a-InGaZnO4 model prepared by cooling at 3 K/ps, O atom (of a hydroxyl; neighbours In at 2.19 Å (which has 6 O), In at 2.20 Å (5 O), In at 2.29 Å (5 O); H at 0.997 Å; 1.0 Å from the defect) at interstitial H (charge +1; as a hydroxyl; nearest metals In at 2.5 Å, In at 2.7 Å, In at 2.7 Å, Zn at 2.7 Å and Ga at 2.7 Å), broadening of 1 eV, energy axis shifted so the ZnO peak matches experiment
functional: r2SCAN with half a core hole
remark: such values missed their lab check; a learned potential made the glass
oxygen K-edge XAS onset (0.25 Mb cross-section threshold): 533.52 eV
absorption-weighted mean photon energy ⟨E⟩ at the O K edge from 528 to 548 eV: 539.96 eV
O K-edge XAS peak position (1st of 2 peaks): 536.6 eV
position of the 2nd of 2 oxygen K-edge absorption peaks: 540.1 eV

amorphous phase of In-Ga-Zn-O with 2:1:2 cation stoichiometry, O atom (neighbours In at 2.08 Å (which has 5 O), Ga at 2.11 Å (5 O), In at 2.18 Å (5 O), In at 2.25 Å (6 O)), melt-quench model no. 3, without defects, 1 eV smearing, energy calibration from the experimental ZnO peak position
functional: r2SCAN with half a core hole
remark: such values missed their lab check; a learned potential made the glass
oxygen K-edge XAS onset (0.25 Mb cross-section threshold): 531.29 eV
absorption-weighted mean photon energy ⟨E⟩ at the O K edge from 528 to 548 eV: 538.38 eV
O K-edge XAS peak position (1st of 2 peaks): 532.7 eV
position of the 2nd of 2 oxygen K-edge absorption peaks: 540.0 eV

amorphous phase of In-Ga-Zn-O with 5:1:6 cation stoichiometry, O atom (neighbours Ga at 1.94 Å (which has 5 O), Zn at 1.99 Å (5 O), In at 2.07 Å (6 O), In at 2.20 Å (5 O)), defect-free, quenched sample 3, rearranged to a lower-energy structure, broadened by 1 eV, energy axis aligned to the experimental ZnO peak
functional: r2SCAN with half a core hole
remark: such values missed their lab check; a learned potential made the glass
oxygen K-edge XAS onset (0.25 Mb cross-section threshold): 532.07 eV
absorption-weighted mean photon energy ⟨E⟩ at the O K edge from 528 to 548 eV: 538.93 eV
O K-edge XAS peak position (1st of 2 peaks): 534.0 eV
position of the 2nd of 2 oxygen K-edge absorption peaks: 538.2 eV

amorphous In-Ga-Zn oxide (In:Ga:Zn = 2:1:1), O atom (neighbours Ga at 1.82 Å (which has 4 O), In at 2.08 Å (5 O), In at 2.23 Å (6 O); 3.39 Å from the defect) at an O vacancy (charge 0; the missing O was bonded to 3 In and 1 Zn; nearest metals Zn at 1.7 Å, In at 1.8 Å, In at 2.2 Å, In at 2.6 Å and Zn at 3.5 Å), 1 eV broadening, energy scale calibrated to ZnO's measured peak
functional: r2SCAN with a full core hole
remark: such values missed their lab check; a learned potential made the glass
oxygen K-edge XAS onset (0.25 Mb cross-section threshold): 531.54 eV
absorption-weighted mean photon energy ⟨E⟩ at the O K edge from 528 to 548 eV: 538.40 eV
O K-edge XAS peak position (1st of 2 peaks): 534.2 eV
position of the 2nd of 2 oxygen K-edge absorption peaks: 537.2 eV

amorphous In-Zn mixed oxide with a molar In-to-Zn ratio of 1:1, O atom (neighbours Zn at 1.87 Å (which has 4 O), Zn at 2.00 Å (4 O), In at 2.23 Å (5 O), In at 2.40 Å (6 O)), melt-quench model no. 1, without defects, 1 eV smearing, energy calibration from the experimental ZnO peak position
functional: r2SCAN with half a core hole
remark: such values missed their lab check; a learned potential made the glass
oxygen K-edge XAS onset (0.25 Mb cross-section threshold): 531.64 eV
absorption-weighted mean photon energy ⟨E⟩ at the O K edge from 528 to 548 eV: 538.67 eV
O K-edge XAS peak position (1st of 3 peaks): 534.5 eV
position of the 2nd of 3 oxygen K-edge absorption peaks: 536.9 eV
hν at O K-edge XAS peak 3 of 3: 543.5 eV

amorphous In-Ga-Zn oxide (In:Ga:Zn = 1:1:4), O atom (of a hydroxyl; neighbours Zn at 1.99 Å (which has 4 O), Zn at 2.04 Å (5 O), Zn at 2.14 Å (5 O); H at 0.984 Å; 0.98 Å from the defect) at interstitial H (charge +1; as a hydroxyl; nearest metals Zn at 2.3 Å, Zn at 2.4 Å, Zn at 2.4 Å, Zn at 2.6 Å and Zn at 2.7 Å), 1 eV broadening, energy scale calibrated to ZnO's measured peak
functional: LAK with a full core hole on r2SCAN geometries
remark: such values missed their lab check; a learned potential made the glass; includes a lasting rearrangement of the glass
oxygen K-edge XAS onset (0.25 Mb cross-section threshold): 533.96 eV
absorption-weighted mean photon energy ⟨E⟩ at the O K edge from 528 to 548 eV: 539.40 eV
O K-edge NEXAFS peak energy (sole peak): 537.2 eV

amorphous In-Ga-Zn oxide (In:Ga:Zn = 5:1:3), mean spectrum of 8 random O atoms, defect-free, quenched sample 4, 1 eV broadening, energy scale calibrated to ZnO's measured peak
functional: r2SCAN with half a core hole
remark: such values missed their lab check; a learned potential made the glass
oxygen K-edge XAS onset (0.25 Mb cross-section threshold): 531.46 eV
absorption-weighted mean photon energy ⟨E⟩ at the O K edge from 528 to 548 eV: 538.57 eV
O K-edge XAS peak position (1st of 2 peaks): 534.2 eV
position of the 2nd of 2 oxygen K-edge absorption peaks: 538.3 eV

amorphous phase of In-Ga-Zn-O with 4:2:3 cation stoichiometry, O atom (neighbours Ga at 1.85 Å (which has 4 O), Ga at 1.85 Å (4 O), In at 2.21 Å (6 O)), melt-quench model no. 2, without defects, 1 eV smearing, energy calibration from the experimental ZnO peak position
functional: LAK with a full core hole on r2SCAN geometries
remark: such values missed their lab check; a learned potential made the glass
oxygen K-edge XAS onset (0.25 Mb cross-section threshold): 532.60 eV
absorption-weighted mean photon energy ⟨E⟩ at the O K edge from 528 to 548 eV: 538.69 eV
O K-edge XAS peak position (1st of 3 peaks): 535.4 eV
position of the 2nd of 3 oxygen K-edge absorption peaks: 537.6 eV
hν at O K-edge XAS peak 3 of 3: 546.5 eV

amorphous phase of In-Ga-Zn-O with 1:3:6 cation stoichiometry, O atom (neighbours Zn at 1.88 Å (which has 4 O), Zn at 1.94 Å (3 O), In at 2.11 Å (5 O), Zn at 2.41 Å (5 O); 3.21 Å from the defect) at an O vacancy (charge 0; the missing O was bonded to 1 Ga and 3 Zn; nearest metals Zn at 1.5 Å, Zn at 1.6 Å, Zn at 1.9 Å, Ga at 2.6 Å and Zn at 3.1 Å), broadening of 1 eV, energy axis shifted so the ZnO peak matches experiment
functional: r2SCAN with a full core hole
remark: such values missed their lab check; a learned potential made the glass; includes a lasting rearrangement of the glass
oxygen K-edge XAS onset (0.25 Mb cross-section threshold): 531.58 eV
absorption-weighted mean photon energy ⟨E⟩ at the O K edge from 528 to 548 eV: 538.42 eV
O K-edge XAS peak position (1st of 4 peaks): 533.7 eV
position of the 2nd of 4 oxygen K-edge absorption peaks: 536.5 eV
hν at O K-edge XAS peak 3 of 4: 539.6 eV
O K-edge XAS peak position (4th of 4 peaks): 544.9 eV

amorphous phase of In-Ga-Zn-O with 3:1:1 cation stoichiometry, O atom (neighbours Ga at 2.05 Å (which has 5 O), Zn at 2.05 Å (4 O), In at 2.11 Å (5 O), In at 2.12 Å (5 O)), melt-quench model no. 3, without defects, 1 eV smearing, energy calibration from the experimental ZnO peak position
functional: r2SCAN with a full core hole
remark: such values missed their lab check; a learned potential made the glass
oxygen K-edge XAS onset (0.25 Mb cross-section threshold): 532.07 eV
absorption-weighted mean photon energy ⟨E⟩ at the O K edge from 528 to 548 eV: 538.43 eV
O K-edge XAS peak position (1st of 3 peaks): 534.5 eV
position of the 2nd of 3 oxygen K-edge absorption peaks: 538.6 eV
hν at O K-edge XAS peak 3 of 3: 544.7 eV

amorphous phase of In-Ga-Zn-O with 1:2:1 cation stoichiometry, O atom (neighbours Ga at 1.84 Å (which has 4 O), In at 2.14 Å (4 O), In at 2.26 Å (5 O)), melt-quench model no. 2, without defects, 1 eV smearing, energy calibration from the experimental ZnO peak position
functional: LAK with a full core hole on r2SCAN geometries
remark: such values missed their lab check; a learned potential made the glass
oxygen K-edge XAS onset (0.25 Mb cross-section threshold): 531.98 eV
absorption-weighted mean photon energy ⟨E⟩ at the O K edge from 528 to 548 eV: 538.03 eV
O K-edge XAS peak position (1st of 3 peaks): 533.3 eV
position of the 2nd of 3 oxygen K-edge absorption peaks: 536.3 eV
hν at O K-edge XAS peak 3 of 3: 544.3 eV

amorphous In-Zn mixed oxide with a molar In-to-Zn ratio of 1:3, O atom (neighbours Zn at 1.94 Å (which has 5 O), Zn at 1.99 Å (4 O), Zn at 2.00 Å (4 O), Zn at 2.01 Å (4 O)), melt-quench model no. 3, without defects, 1 eV smearing, energy calibration from the experimental ZnO peak position
functional: LAK with a full core hole on r2SCAN geometries
remark: such values missed their lab check; a learned potential made the glass
oxygen K-edge XAS onset (0.25 Mb cross-section threshold): 532.23 eV
absorption-weighted mean photon energy ⟨E⟩ at the O K edge from 528 to 548 eV: 538.37 eV
O K-edge XAS peak position (1st of 3 peaks): 534.8 eV
position of the 2nd of 3 oxygen K-edge absorption peaks: 536.1 eV
hν at O K-edge XAS peak 3 of 3: 543.2 eV